When regular Zn-O bonding site near the all-amorphous interface of HfO₂ on InGaZnO₄ (0.4 Å into the amorphous HfO2 from interface 1, total charge 0, reaction: Zn-O + H2 → Zn-H + H-O) is calculated with r2SCAN + harmonic transition-state theory (remark: one path at one site in one model; the reactants have a lower arrangement; only H's modes are counted; no tunnelling; not checked against measurements), the KIE (k_H/k_D) of the forward reaction at 125 °C is 3.4 and the KIE (k_H/k_D) of the forward reaction at 400 °C is 2.5. When gaseous [AlH3]2 (name: aluminium trihydride dimer) is calculated with ωB97X-D3(BJ), the zero-point energy E_ZP is 1.209 eV, the harmonic frequency of the softest vibrational mode is 203 cm⁻¹ and the max. harmonic vib. freq. is 1996 cm⁻¹. When the reaction Al* + 3 F* + 3 Ga(NMe2)3(g) → Al(NMe2)3(g) + 3 GaF(NMe2)2(g) at the added Al atom (originally bonded to 5 F) on α-AlF₃(011̄2) carrying one AlF₃ adspecies (1.92 nm² surface cell) is calculated with r2SCAN+rVV10 (remark: this method missed its lab check on which materials etch), the overall reaction energy, normalized per atom removed is 4.48 eV. When the reaction Ti(N(CH3)2)2(NH)* + H* → Ti(N(CH3)2)(NH)* + HN(CH3)2* on N/Ti-terminated TiN(100) is calculated with harmonic transition-state theory on RPBE//rev-vdW-DF2 (remark: the saddle is only one stage's, and another may be higher; DFT didn't follow the whole path), the log10 of the forward rate constant in s⁻¹ at 200 °C, per site at unit coverages is -0.2, the log10 of the forward rate constant in s⁻¹ at 300 °C, per site at unit coverages is 2.3, the log10 of the forward rate constant in s⁻¹ at 400 °C, per site at unit coverages is 4.0 and the log10 of the reverse rate coefficient in s⁻¹ per surface site at 300 °C, for unit coverages of the reacting species is 7.9. When Pt (platinum) (space group Fm3̄m) (shear plane (111), shear direction [1̄1̄2], remaining stresses zero) is calculated with r²SCAN (remark: a lower, probably false magnetic state was set aside; sensitive to the electronic smearing), the Cauchy shear stress at 1.4% shear strain is 0.67 GPa and the Cauchy shear stress at 3.5% shear strain is 1.75 GPa. When the reaction Ru(CH2CHCHCH2)(PhEt)* → Ru(cyclo[C(CHCH3)CHCHCHCHCH])(CH2CHCHCH2)* + H* on Ru(0001) (PhEt: ethylbenzene) is calculated with harmonic transition-state theory on r2SCAN+rVV10//rev-vdW-DF2 (remark: the same calculation in rev-vdW-DF2 missed its lab check on barriers), the log10 of the rate constant of the forward reaction in s⁻¹ at 200 °C is 9.1, the log10 of the rate constant of the forward reaction in s⁻¹ at 300 °C is 9.8, the log10 of the rate constant of the forward reaction in s⁻¹ at 400 °C is 10.3, the log10 of the reverse rate coefficient in s⁻¹ per surface site at 300 °C, for unit coverages of the reacting species is -3.7 and the log10 of the reaction probability per incident gas molecule at 300 °C is 0.0. We ran r2SCAN ΔSCF on r2SCAN+rVV10 geometries on an N atom (bonded to 3 H, and to Mo of the surface) of intact adsorbed NH3 on 0.5 ML O(3-fold hollow)/Mo(110)-(2×1) (surface coverage 0.89 nm⁻²) (remark: not checked against measurements) and found that its N 1s binding energy shift relative to N bonded to 3 H in gas-phase NH₃, with the work function of the adsorbate-free surface added is -0.13 eV, its nitrogen 1s chemical shift (initial-state part, relative to nitrogen bonded to 3 H in NH₃ vapour, after adding the work function of the surface without adsorbates) is 3.03 eV and its core-hole relaxation component of the nitrogen 1s binding energy shift relative to N bonded to 3 H in an isolated NH₃ molecule, vacuum-aligned by adding the work function of the adsorbate-free slab is -3.16 eV. When an O atom (neighbours Zn at 1.94 Å (which has 4 O), Zn at 2.10 Å (5 O), In at 2.18 Å (5 O), In at 2.30 Å (6 O)) in In-Ga-Zn oxide (amorphous, 1:1:2 metal atomic ratio) (undefected host, quenched structure no. 3, broadening width 1 eV, energies corrected to reproduce the experimental peak in ZnO) is calculated with LAK with a full core hole on r2SCAN geometries (remark: not checked against measurements; a learned potential made the glass), the O K-edge XANES peak height (absolute cross section, peak 1 of 2) is 0.75 Mb and the O K-edge XAS peak cross-section (peak 2 of 2) is 1.12 Mb. We ran r2SCAN-D4//ωB97X-D3(BJ) on electron-impact cracking of IF₅ gas to IF₄⁺ + F + 2e⁻ (remark: not checked against measurements) and found that its thermochemical threshold at 0 K is 13.52 eV. We ran LAK on r2SCAN geometries on an In atom (neighbours O at 2.07, 2.08, 2.14, 2.28 and 2.29 Å; nearest metal In at 3.04 Å; 2.19 Å from the defect) at an O vacancy (charge +1; the missing O was bonded to 4 In; nearest metals In at 2.1 Å, In at 2.2 Å, In at 2.4 Å, In at 2.5 Å and Ga at 3.4 Å) in amorphous oxide of In and Ga in the atomic ratio 2:1 (remark: not checked against measurements; a learned potential made the glass; it may ionize in a larger cell; the isotropic part lacks core polarization; this form is never the stable one in HSE06) and found that its isotropic part of the ¹¹⁵In hyperfine tensor is 640 MHz, its smallest-magnitude eigenvalue of the In-115 hyperfine matrix is 617 MHz, its middle eigenvalue of the In-115 hyperfine matrix (ordered by magnitude) is 618 MHz and its A_max(¹¹⁵In) (hyperfine principal value of largest magnitude) is 686 MHz. We ran HSE06-D3(BJ)//r2SCAN+rVV10 on the reaction O-H* + Hf(NMe2)4 → O-Hf(NMe2)3* + HNMe2 (Hf(NMe2)4 = tetrakis(dimethylamido)hafnium) at a full inhibitor layer of trimethoxy(propyl)silane (bound by Si(nPr)(OMe)3 + H* → SiC5H13O2* + CH4O; 2.8 per nm²), less one molecule per cell, on amorphous SiO2 with 4.1 OH per nm² (1.45 nm² cell) (remark: not checked against measurements; one patch of a glass that a learned potential made; the slab has a lower form) and found that its TS energy relative to separated reactants is -0.75 eV, its surface reaction barrier starting from the adsorbed state is 0.12 eV, its final-state energy with products adsorbed, relative to reactants at infinite separation is -1.77 eV and its overall reaction energy, separated reactants to separated products is -1.13 eV. When the reaction NH3(g) → NH2* + H* (dissociative adsorption) at two neighbouring top atoms (bare Si and bare Si) on otherwise H-covered Si(111) (1.15 nm² cell) is calculated with r2SCAN+rVV10, the r(N-Si), bond formed, in the product geometry is 1.73 Å and the r(H-Si), bond formed, in the product geometry is 1.50 Å. We ran r²SCAN on Cl_Cu at the (111) CTB in Cu (copper) (space group Fm3̄m) (remark: this method missed its lab check) and found that its change in fault energy per 1% of sites, estimated for a dilute random solid solution is -3.8 mJ/m². We ran RPBE//rev-vdW-DF2 on the decomposition of adsorbed Mo(N(CH₃)₂)(NH) to adsorbed Mo(NH) and N(CH₃)₂ on the (001) surface of β-Mo₂N terminated by molybdenum and nitrogen (remark: this method puts whole depositions too far uphill; the program warned about an electronic state) and found that its ΔE_rxn (species adsorbed separately) is 1.20 eV. We ran r2SCAN-D4//ωB97X-D3(BJ) on the precursor complex for gas-phase conversion of MoOF₄ and Si(OSiH₃)₃ into MoOF₃ and SiF(OSiH₃)₃ (doublet; second reactant: a molecular model of an E′ centre, which is a threefold Si with an unpaired electron; surface modeled: silica) (remark: not checked against measurements) and found that its relative enthalpy at 298 K (vs. separated reactants) is -49.9 kJ mol⁻¹. We ran r2SCAN on HSE06 geometries on Cr_Ga in beta-gallia (space group C2/m) (charge +1, spin 1, on the Ga site with 6 O at a mean 2.00 Å, about Cs symmetry, nucleus: Ga with 6 O at 1.93 to 2.12 Å, 3.14 Å from the atom with the most spin, mean of 2 alike) (remark: the isotropic part lacks core polarization; in a test radical the isotropic part was over 25% off the all-electron value) and found that its isotropic hyperfine parameter a(⁶⁹Ga) is 17.4 MHz and its ⁶⁹Ga anisotropic hyperfine parameter b (A∥ = a + 2b) is 0.95 MHz. When an isolated [110] nanowire with a diameter of 0.61 nm, made of PtAl (space group P2₁3) (periodic Al₇Pt₇ cell of 14 atoms, current parallel to the wire, at 300 K) is calculated with r²SCAN (remark: not checked against measurements; partly reconstructed from the ideal cut), the ballistic-limit conductance (chemical potential shift Δμ = -0.2 eV) is 2.81 G₀, the ballistic-limit conductance (chemical potential shift Δμ = -0.1 eV) is 1.82 G₀, the ballistic-limit conductance (chemical potential shift Δμ = +0.1 eV) is 1.39 G₀ and the ballistic-limit conductance (chemical potential shift Δμ = +0.2 eV) is 3.06 G₀. When La-doped, O-deficient tetragonal Hf₀.₅Zr₀.₅O₂ (P42/nmc) with La on 12.5% of cation sites and compensating vacancies on 3.12% of O sites (epitaxial constraint: polar phase (001), biaxial strain +2%, orientation of lowest energy for this phase, 1 SQS, Hf₁₄Zr₁₄La₄O₆₂) is calculated with GGA-PBEsol (remark: not checked against measurements; the tetragonal cell is distorted, and is tetragonal only on average), the minimum pseudocubic lattice parameter is 5.084 Å, the b_pc (a_pc ≤ b_pc ≤ c_pc) is 5.208 Å and the longest pseudocubic lattice parameter is 5.384 Å. We ran DD-r2SCAN on O on N's site next to interstitial O in β-Si3N4 (space group P63/m) (in its lowest form at each charge) (remark: not checked against measurements) and found that its algebraically smallest eigenvalue of P_ij, the elastic dipole tensor, in the -1 charge state with E_F at the valence-band edge (positive if the crystal expands) is -3.3 eV, its middle principal elastic dipole moment at charge -1, Fermi level at VBM (sign convention: positive expands the crystal) is -0.7 eV and its highest principal component of the elastic dipole tensor, P_max (charge state -1, Fermi level at the valence band maximum, positive for expansion of the host) is 12.8 eV. We ran PBE0-D3(BJ)//ωB97X-D3(BJ) on the gas-phase dissociative electron attachment e⁻ + TeMe(SiH3) → TeMe + SiH3⁻ (remark: not checked against measurements) and found that its thermochemical threshold at 0 K is 1.27 eV. When the reaction RhCp(CO)2* + O* → Rh(CO)2* + cyclo[CH(O)CHCHCHCH]* on Rh(111) precovered with 5.1 O per nm² (1.57 nm² cell) is calculated with harmonic transition-state theory on r2SCAN+rVV10//rev-vdW-DF2 (remark: the same calculation in rev-vdW-DF2 missed its lab check on clean surfaces' barriers; the barrier may be too low, as DFT didn't follow the whole path; DFT didn't follow the whole path; the slab's lower magnetic state isn't used; may be too fast, as any rise to the separated fragments isn't counted), the log10 of the forward rate constant in s⁻¹ at 200 °C, per site at unit coverages is -12.5, the log10 of the forward rate constant in s⁻¹ at 300 °C, per site at unit coverages is -7.9 and the log10 of the forward rate constant in s⁻¹ at 400 °C, per site at unit coverages is -4.8. When Re_Au in Au (gold) (space group Fm3̄m) is calculated with RPBE (remark: it's magnetic in only some functionals), the Re defect site moment along the supercell's total magnetic moment is 1.77 μB. When an O atom (bonded to 2 In and 2 Zn; 3.01 Å from the defect) at an O vacancy (charge +2; the missing O was bonded to 4 In; nearest metals In at 2.1 Å, In at 2.2 Å, In at 2.4 Å, In at 2.8 Å and Zn at 3.0 Å) in amorphous oxide of In and Zn in the atomic ratio 1:2 is calculated with LAK on r2SCAN geometries (remark: such values missed their lab check; a learned potential made the glass; includes a lasting rearrangement of the glass), the C_Q(¹⁷O) is 1.92 MHz. When a bilayer of α-In2Se3-type Ga2Se3 (fourfold side down) in AbBcA AcCbA stacking (sites lettered from the bottom, anions in capitals) is calculated with optB86b-vdW (remark: not checked against measurements; rough, as the gap is nearly or fully closed; sensitive to the choice of valence shells), the energy relative to AbBcA BaAcB stacking is 80.70 meV per unit cell and the perpendicular distance between facing atomic planes of neighbouring layers is 3.845 Å.